r2SCAN+rVV10 gives Ba4GeSI2 [P2/m, monoclinic] a reflectance at 450 nm of 20 %, a reflectance at 550 nm of 22 %, a reflectance at 633 nm of 21 % and a reflectance at 650 nm of 21 %.
r2SCAN+U gives Ag2NiF4 [Pbam] a number of 4d electrons per silver atom in filled states of 9.9, an occupied Ag 4d band center relative to the valence band maximum of -1.12 eV, a number of 3d electrons per nickel atom in filled states of 8.2, an occupied Ni 3d band center relative to the valence band maximum of -2.50 eV, a number of 2p electrons per fluorine atom in filled states of 5.7 and an occupied F 2p band center relative to the valence band maximum of -3.95 eV.